Calculated properties

NiRb2Cl5 (#107) | EV93 | maximum site-projected spin moment 0.716 μB
MoScO4F (#12), (001)-oriented surface, slab thickness = 14.8 Å | HSE06 | CBM depth below vacuum 4.74 eV
MgC2 (#136), Ti(Mg), substituted fraction x = 1/16 | r²SCAN | total spin magnetic moment of the cell 2 μB | maximum site-projected spin moment 1.135 μB
In4GaAl2P7 (Imm2), Se substituting for P (site 3 of 7), 1 in 14 | optB88-vdW | calculated maximum bandgap in the neighbourhood of the Fermi energy 0.967 eV | calculated energy of the lowest unoccupied state relative to the highest occupied state 0.000 eV